Calculated properties

formula  case  functional  remark  mean number of cations bound to NH2  mean bond length of NH2 [Å]  mean Bader charge of NH2 [e]  nearest oxygen vacancy–nitrogen distance [Å]  shortest N–N distance [Å]  shortest distance from O vacancy to N [Å]
free-standing (101) slab of tetragonal (P42/nmc) Hf0.5Zr0.5O2 with 6 cation layers  indexed on a 3.6 × 3.6 × 5.2 Å cell, Hf and Zr in alternate planes, with 2 H2O taken up on each face, doped with 2 N for O and 1 O vacancy per 45 Å² cell, dopants in the outermost cation layer at the face with the higher vacuum level before doping  r2SCAN+rVV10  not checked against measurements  1.5  2.19  -0.61  1.50  2.98  3.17